Within r2SCAN+rVV10, Au$_2$RuSe$_2$ (P1) (NSP calculation) is found to have a density of 11.55 g cm⁻³, an atomization energy per atom of 3.99 eV/atom and a D(E$_F$) of 0.326 per eV per atom.
Within optB86b-vdW, Zn$_6$In$_3$GaAl$_2$S$_{15}$ (P31m) is found to have a heat of formation of -0.78 eV/atom.
Within r2SCAN+rVV10, Sb2S3 (R-3m) is found to have a density of 4.63 g cm⁻³ and an atomization energy per atom of 3.21 eV/atom. When Sb2S3 (Pnma) is measured, the density is 4610 kg/m³, or 4.61 g/cm³ and the cohesive energy is 3.12 eV per atom (heats of formation).
Within r2SCAN+rVV10, NiTe$_7$O$_{15}$ (P1) is found to have an atomic volume of 15.0 Å³/atom.
The (100) facet of CoGa$_4$Al (I4/mcm) (NSP calculation) was studied in r2SCAN meta-GGA, where its surface energy σ equals 1.06 J m-2.
PtWCl$_6$ (C2/m) was studied in PET-MAD, harmonic, on a structure that the potential relaxed and DFT didn't, where its lowest Γ-point optical phonon frequency from a machine-learned potential (negative if imaginary) equals 55 1/cm, its maximum phonon frequency at Γ from a machine-learned interatomic potential (no NAC) equals 379 1/cm, its MLIP-predicted frequency of the softest cell-doubling mode (negative for an unstable mode) equals 13 1/cm, its largest imaginary phonon frequency from a machine-learning potential (given as negative, 0 if none) equals 0 1/cm, its maximum phonon frequency (machine-learning potential) equals 381 1/cm and its average vibrational frequency calculated with a machine-learned force field equals 194 1/cm.
Au$_2$TaF$_3$ (P2$_1$/m) was studied in PET-MAD, harmonic, on a structure that the potential relaxed and DFT didn't, where its lowest Γ-point optical phonon frequency from a machine-learned potential (negative if imaginary) equals 1 1/cm, its maximum phonon frequency at Γ from a machine-learned interatomic potential (no NAC) equals 744 1/cm, its MLIP-predicted frequency of the softest cell-doubling mode (negative for an unstable mode) equals -15 1/cm, its largest imaginary phonon frequency from a machine-learning potential (given as negative, 0 if none) equals -15 1/cm and its maximum phonon frequency (machine-learning potential) equals 744 1/cm.
The (10-10) surface of CdPo (P63mc) was studied in DFT (PBEsol), where its surface energy σ equals 0.18 J m-2.
NiCoTe$_3$ (Cmc2$_1$) was studied in r2SCAN+rVV10, where its atomic volume equals 20.4 Å³/atom.
Within r2SCAN+U, lithium iron(III) pyrophosphate (LiFeP$_2$O$_7$) (C2) is found to have a shear modulus G of 31 GPa and a modulus of elasticity of 79 GPa.
gallium suboxide (Ga$_2$O) (P$\bar{1}$) was studied in r2SCAN meta-GGA, where its density equals 5.46 g cm⁻³, its energy relative to competing phases equals 50 meV per atom, its atomization energy per atom equals 3.97 eV/atom and its D(E$_F$) equals 0.11 per eV per atom. As measured, Ga2O (phase not stated) has a density of 4.8 g/cm³.
DyZr$_3$N$_2$ (Pmma) was studied in r2SCAN meta-GGA, where its density equals 7.35 g cm⁻³, its energy relative to competing phases equals 59 meV per atom and its D(E$_F$) equals 0.43 per eV per atom.
Within r2SCAN meta-GGA, CaAlSn$_5$ (Cmc2$_1$) is found to have an atomic volume of 29.7 Å³/atom.
Within DFT (PBEsol), Mo(N3)2 (P-3m1) is found to have a heat of formation of 0.48 eV/atom.
Within r2SCAN meta-GGA, MgPt$_3$Al$_5$ (Imm2) is found to have a heat of formation of -0.91 eV/atom.
TaB$_6$ (P3m1) was studied in r2SCAN meta-GGA, where its heat of formation equals -0.23 eV/atom.
Within r2SCAN meta-GGA, Mn2FeSe3 (P4/nmm) is found to have an incompressibility of 47 GPa.
V$_5$Mn$_4$C$_2$ (I4/mmm) was studied in DFT (PBEsol) (remark: the magnetic order is undecided), where its magnetization M equals 0.07 μB per atom.
Hf$_2$PNS (P$\bar{3}$m1) was studied in r2SCAN+rVV10, where its heat of formation equals -1.69 eV/atom.
Within r2SCAN meta-GGA, CuZr$_2$MoN$_4$ (C2) is found to have a heat of formation of -1.13 eV/atom.
LiBe4In4Al5Si6N20 (Pc) was studied in r2SCAN meta-GGA, where its heat of formation equals -1.13 eV/atom.
Within r2SCAN+D4, Bi2AsS2 (C2/m) is found to have an atomic volume of 25.9 Å³/atom.
Within PET-MAD, harmonic, on a structure that the potential relaxed and DFT didn't, Mg2O(CN2) (R-3m) is found to have a lowest Γ-point optical phonon frequency from a machine-learned potential (negative if imaginary) of 132 1/cm, a maximum phonon frequency at Γ from a machine-learned interatomic potential (no NAC) of 2180 1/cm, a MLIP-predicted frequency of the softest cell-doubling mode (negative for an unstable mode) of -32 1/cm, a largest imaginary phonon frequency from a machine-learning potential (given as negative, 0 if none) of -32 1/cm and a maximum phonon frequency (machine-learning potential) of 2299 1/cm.
Ag$_2$ZnCoS$_3$ (P1) was studied in r2SCAN+rVV10 (remark: the magnetic order is undecided), where its largest atom-resolved magnetic moment equals 1.14 Bohr magnetons, its magnetization equals 0.09 T, its modulus of the electron spin polarization P(E$_F$) equals 49 % and its min(E$_{non}$-FM) − E$_{FM}$ equals 0.0 meV per magnetic atom.